gas-phase reaction Al(C2H5)2(dmap) → Al(CH3N(CH3)CHCH(CH3)O)(C2H5) + C2H6, dmap: 1-dimethylamino-2-propoxide | transition-state theory on ωB97M(2)//PBE0-D3(BJ) with Lindemann falloff (remark: the same calculation in ωB97M-V missed its lab check on main-group rates) | log10 k (s⁻¹) at 300 °C in 100 Pa N2: -10.0